* amorphous Al₂O₃ (7.2 OH per nm²) after chemisorption of Ru(C₆H₆)(chd) as O-Ru(C₆H₆)(chd·H)* at O-H* sites, with no ligand released, H2 adsorbed, surface cell area 1.11 nm²: transition-state theory on HSE06-D3(BJ)//r2SCAN+rVV10 (remark: not checked against measurements; one patch of a glass that a learned potential made; the slab has a lower form) Arrhenius activation energy of molecular desorption (250 °C) 0.05 eV, log10 of the rate constant of molecular desorption in s⁻¹ (150 °C) 12.5, log10 of the rate constant of molecular desorption in s⁻¹ (250 °C) 12.7, log10 of the rate constant of molecular desorption in s⁻¹ (350 °C) 12.7, log10 of the rate constant of molecular desorption in s⁻¹ (450 °C) 12.7
* bare cubic TaN(100), distorted, 3-hexyne adsorbed, surface cell area 1.54 nm²: transition-state theory on r2SCAN+rVV10 (remark: not checked against measurements; a structure isn't fully relaxed; the ideal slab's distortion is peculiar to this cell) Arrhenius activation energy of molecular desorption (250 °C) 2.41 eV, log10 of the prefactor of molecular desorption in s⁻¹ (250 °C) 18.2, log10 of the rate constant of molecular desorption in s⁻¹ (150 °C) -10.6, log10 of the rate constant of molecular desorption in s⁻¹ (250 °C) -5.0, log10 of the rate constant of molecular desorption in s⁻¹ (350 °C) -1.3, log10 of the rate constant of molecular desorption in s⁻¹ (450 °C) 1.3
* bare Cu(100), bis(ethylcyclopentadienyl)ruthenium adsorbed on a full inhibitor layer of butanethiol (bound by BuSH → C4H9S* + ½ H2; 5.9 per nm²), less one molecule per cell,, 1.01 nm² cell: transition-state theory on optB88-vdW//r2SCAN+rVV10 (remark: not checked against measurements; crowded by its periodic images; the reference layer relaxed to a lower form; with estimated vibrations) Arrhenius activation energy of molecular desorption (250 °C) 0.84 eV, log10 of the rate constant of molecular desorption in s⁻¹ (150 °C) 8.2, log10 of the rate constant of molecular desorption in s⁻¹ (250 °C) 10.1, log10 of the rate constant of molecular desorption in s⁻¹ (350 °C) 11.4
* disordered RuO2 layer on Ru(0001), with 3.8 OH per nm² (a model of ruthenium's native oxide), carrying the product of O-H* + MoO2Br2 → O-MoO2Br* + HBr, H2 adsorbed, surface cell area 1.57 nm²: transition-state theory on rev-vdW-DF2//r2SCAN+rVV10 (remark: not checked against measurements; its electronic state is in doubt; one patch of a glass that a learned potential made) Arrhenius activation energy of molecular desorption (250 °C) 0.00 eV, log10 of the rate constant of molecular desorption in s⁻¹ (150 °C) 12.7, log10 of the rate constant of molecular desorption in s⁻¹ (250 °C) 12.7, log10 of the rate constant of molecular desorption in s⁻¹ (350 °C) 12.7, log10 of the rate constant of molecular desorption in s⁻¹ (450 °C) 12.7
* clean Si₀.₅Ge₀.₅(100)-p(2×2) with buckled dimers, Si3H8 adsorbed, surface cell area 1.22 nm²: transition-state theory on optB88-vdW//r2SCAN+rVV10 (remark: not checked against measurements; one random arrangement of the alloy) Arrhenius activation energy of molecular desorption (250 °C) 0.76 eV, log10 of the rate constant of molecular desorption in s⁻¹ (150 °C) 8.0, log10 of the rate constant of molecular desorption in s⁻¹ (250 °C) 9.7, log10 of the rate constant of molecular desorption in s⁻¹ (350 °C) 10.9, log10 of the rate constant of molecular desorption in s⁻¹ (450 °C) 11.7
* a-Si₃N₄ with an areal density of 4.3 per nm² for NH₂ and 4.3 per nm² for NH, bis(ethylcyclopentadienyl)ruthenium adsorbed on a full inhibitor layer of pinacolborane (bound by HBpin + H* → BC6H12O2* + H2; 1.7 per nm²), surface cell area 1.16 nm²: transition-state theory on HSE06-D3(BJ)//r2SCAN+rVV10 (remark: not checked against measurements; one patch of a glass that a learned potential made; the slab has a lower form; with estimated vibrations) Arrhenius activation energy of molecular desorption (250 °C) 0.66 eV, log10 of the rate constant of molecular desorption in s⁻¹ (150 °C) 10.3, log10 of the rate constant of molecular desorption in s⁻¹ (250 °C) 11.9, log10 of the rate constant of molecular desorption in s⁻¹ (350 °C) 12.9
* clean Ru(0001), bis(acetylacetonato)dicarbonylruthenium adsorbed on a full inhibitor layer of butanethiol (bound by BuSH → C4H9S* + ½ H2; 5.7 per nm²), less one molecule per cell,, surface cell area 1.57 nm²: transition-state theory on r2SCAN+rVV10 (remark: not checked against measurements; with estimated vibrations) Arrhenius activation energy of molecular desorption (250 °C) 0.65 eV, log10 of the prefactor of molecular desorption in s⁻¹ (250 °C) 18.7, log10 of the rate constant of molecular desorption in s⁻¹ (150 °C) 10.9, log10 of the rate constant of molecular desorption in s⁻¹ (250 °C) 12.4
* amorphous HfO₂ with 6.7×10¹⁴ OH/cm², tetrakis(dimethylamido)hafnium adsorbed on a full inhibitor layer of FC6H4NH2 (bound by FC6H4NH2 + OH* → C6H5NF* + H2O; 3.3 per nm²), less one molecule per cell,, surface cell area 1.19 nm²: transition-state theory on ωB97M-V//r2SCAN+rVV10 (remark: not checked against measurements; one patch of a glass that a learned potential made; with estimated vibrations) Arrhenius activation energy of molecular desorption (250 °C) 1.19 eV, log10 of the rate constant of molecular desorption in s⁻¹ (150 °C) 4.9, log10 of the rate constant of molecular desorption in s⁻¹ (250 °C) 7.6, log10 of the rate constant of molecular desorption in s⁻¹ (350 °C) 9.4
* NiSi(010) without adsorbates, in the Pnma convention that takes b as the shortest axis, MoCl5 adsorbed on a full inhibitor layer of butanethiol (bound by BuSH → C4H9S* + H*; 4.4 per nm²), less one molecule per cell,, surface cell area 1.13 nm²: transition-state theory on optB88-vdW//r2SCAN+rVV10 (remark: not checked against measurements; the reference layer relaxed to a lower form; the slab has a lower form; with estimated vibrations) Arrhenius activation energy of molecular desorption (400 °C) 1.59 eV, log10 of the rate constant of molecular desorption in s⁻¹ (250 °C) 2.2, log10 of the rate constant of molecular desorption in s⁻¹ (400 °C) 5.6, log10 of the rate constant of molecular desorption in s⁻¹ (550 °C) 7.8
* clean W(110), W(CO)6 adsorbed on a full inhibitor layer of butanethiol (bound by BuSH → C4H9S* + ½ H2; 6.1 per nm²), less one molecule per cell,, surface cell area 1.48 nm²: transition-state theory on optB88-vdW//r2SCAN+rVV10 (remark: not checked against measurements; the reference layer relaxed to a lower form; with estimated vibrations) Arrhenius activation energy of molecular desorption (250 °C) 0.61 eV, log10 of the rate constant of molecular desorption in s⁻¹ (150 °C) 9.2, log10 of the rate constant of molecular desorption in s⁻¹ (250 °C) 10.6, log10 of the rate constant of molecular desorption in s⁻¹ (350 °C) 11.6
* clean TiN(100), RuO4 adsorbed on a full inhibitor layer of 1-hexyne (bound by BuCCH → C6H9* + ½ H2; 5.6 per nm²), less one molecule per cell,, surface cell area 1.78 nm²: transition-state theory on optB88-vdW//r2SCAN+rVV10 (remark: not checked against measurements; its electronic state is in doubt; the adsorbed precursor is ionized, so this holds only at about one per cell; with estimated vibrations) Arrhenius activation energy of molecular desorption (250 °C) 0.93 eV, log10 of the rate constant of molecular desorption in s⁻¹ (150 °C) 4.3, log10 of the rate constant of molecular desorption in s⁻¹ (250 °C) 6.4, log10 of the rate constant of molecular desorption in s⁻¹ (350 °C) 7.8
* α-cristobalite SiO₂(101) with a surface NH₂ density of 4.9 nm⁻², MoOCl4 adsorbed, surface cell area 1.63 nm²: transition-state theory on optB88-vdW//r2SCAN+rVV10 (remark: not checked against measurements; the slab has a lower form; the surface is metastable, as it has a lower form) Arrhenius activation energy of molecular desorption (250 °C) 1.20 eV, log10 of the rate constant of molecular desorption in s⁻¹ (150 °C) 3.3, log10 of the rate constant of molecular desorption in s⁻¹ (250 °C) 6.0, log10 of the rate constant of molecular desorption in s⁻¹ (350 °C) 7.9, log10 of the rate constant of molecular desorption in s⁻¹ (450 °C) 9.2
* wurtzite CoO(0001) with 5.7 bridging OH per nm² (a model of cobalt's native oxide), Mo(C6H6)2 adsorbed, 1.40 nm² cell: transition-state theory on r2SCAN+rVV10 (remark: not checked against measurements; a structure isn't fully relaxed) Arrhenius activation energy of molecular desorption (250 °C) 0.71 eV, log10 of the prefactor of molecular desorption in s⁻¹ (250 °C) 16.5, log10 of the rate constant of molecular desorption in s⁻¹ (150 °C) 8.0, log10 of the rate constant of molecular desorption in s⁻¹ (250 °C) 9.7, log10 of the rate constant of molecular desorption in s⁻¹ (350 °C) 10.8, log10 of the rate constant of molecular desorption in s⁻¹ (450 °C) 11.5
* clean Pt(111), H2O adsorbed on a full inhibitor layer of pyridine (bound by pyridine → C5H4N* + ½ H2; 4.2 per nm²), surface cell area 1.67 nm²: transition-state theory on optB88-vdW//r2SCAN+rVV10 (remark: r2SCAN+rVV10 missed its lab check on layers' densities and losses) Arrhenius activation energy of molecular desorption (250 °C) 0.18 eV, log10 of the rate constant of molecular desorption in s⁻¹ (150 °C) 12.4, log10 of the rate constant of molecular desorption in s⁻¹ (250 °C) 12.8, log10 of the rate constant of molecular desorption in s⁻¹ (350 °C) 13.1
* bare Ta(110), tricarbonyl(trimethylenemethane)ruthenium adsorbed, 1.23 nm² cell: transition-state theory on optB88-vdW//r2SCAN+rVV10 (remark: not checked against measurements; the adsorbed molecule has a nearly broken bond) Arrhenius activation energy of molecular desorption (250 °C) 6.87 eV, log10 of the rate constant of molecular desorption in s⁻¹ (150 °C) -61.6, log10 of the rate constant of molecular desorption in s⁻¹ (250 °C) -45.9, log10 of the rate constant of molecular desorption in s⁻¹ (350 °C) -35.3, log10 of the rate constant of molecular desorption in s⁻¹ (450 °C) -27.7
* bare Ir(111), HfCl4 adsorbed on a full inhibitor layer of (dimethylamino)trimethylsilane (bound by SiMe3(NMe2) → SiC5H14N* + ½ H2; 1.9 per nm²), less one molecule per cell,, 1.59 nm² cell: transition-state theory on r2SCAN+rVV10 (remark: not checked against measurements; with estimated vibrations) Arrhenius activation energy of molecular desorption (250 °C) 2.51 eV, log10 of the prefactor of molecular desorption in s⁻¹ (250 °C) 17.3, log10 of the rate constant of molecular desorption in s⁻¹ (150 °C) -12.6, log10 of the rate constant of molecular desorption in s⁻¹ (250 °C) -6.9, log10 of the rate constant of molecular desorption in s⁻¹ (350 °C) -3.0
* hydroxylated h-La₂O₃(0001) with 10.0 OH nm⁻², bis(ethylcyclopentadienyl)ruthenium adsorbed on a full inhibitor layer of aniline (bound by aniline + OH* → C6H6N* + H2O; 3.3 per nm²), less one molecule per cell,, surface cell area 1.20 nm²: transition-state theory on optB88-vdW//r2SCAN+rVV10 (remark: not checked against measurements; the slab has a lower form; the surface has many forms, and lower ones may exist; with estimated vibrations) Arrhenius activation energy of molecular desorption (250 °C) 1.04 eV, log10 of the rate constant of molecular desorption in s⁻¹ (150 °C) 5.9, log10 of the rate constant of molecular desorption in s⁻¹ (250 °C) 8.2, log10 of the rate constant of molecular desorption in s⁻¹ (350 °C) 9.8
* hydroxylated monoclinic ZrO₂ (-111) surface with a bridging OH density of 4.5 nm⁻², tetrakis(dimethylamido)zirconium adsorbed on a full inhibitor layer of aniline (bound by aniline + OH* → C6H6N* + H2O; 2.3 per nm²), less one molecule per cell,, surface cell area 1.33 nm²: transition-state theory on r2SCAN+rVV10 (remark: not checked against measurements; with estimated vibrations) Arrhenius activation energy of molecular desorption (250 °C) 2.05 eV, log10 of the prefactor of molecular desorption in s⁻¹ (250 °C) 25.2, log10 of the rate constant of molecular desorption in s⁻¹ (150 °C) 0.8, log10 of the rate constant of molecular desorption in s⁻¹ (250 °C) 5.5, log10 of the rate constant of molecular desorption in s⁻¹ (350 °C) 8.6
* amorphous WO3 with 4.1 OH per nm² (a model of tungsten's native oxide), HfCl4 adsorbed on a full inhibitor layer of 3-hexyne (bound by hexyne + H* → C6H11*; 2.7 per nm²), 1.46 nm² cell: transition-state theory on optB88-vdW//r2SCAN+rVV10 (remark: not checked against measurements; one patch of a glass that a learned potential made; with estimated vibrations) Arrhenius activation energy of molecular desorption (250 °C) 0.64 eV, log10 of the rate constant of molecular desorption in s⁻¹ (150 °C) 10.2, log10 of the rate constant of molecular desorption in s⁻¹ (250 °C) 11.6, log10 of the rate constant of molecular desorption in s⁻¹ (350 °C) 12.6
* clean Mo(110), MoF6 adsorbed on a full inhibitor layer of trimethoxy(propyl)silane (bound by Si(nPr)(OMe)3 → SiC5H13O2* + CH2O* + ½ H2; 2.0 per nm²), surface cell area 1.54 nm²: transition-state theory on r2SCAN+rVV10 (remark: not checked against measurements; it binds more strongly between the inhibitors; the adsorbed precursor is ionized, so this holds only at about one per cell; with estimated vibrations) Arrhenius activation energy of molecular desorption (400 °C) 1.98 eV, log10 of the prefactor of molecular desorption in s⁻¹ (400 °C) 15.3, log10 of the rate constant of molecular desorption in s⁻¹ (250 °C) -3.8, log10 of the rate constant of molecular desorption in s⁻¹ (400 °C) 0.5, log10 of the rate constant of molecular desorption in s⁻¹ (550 °C) 3.2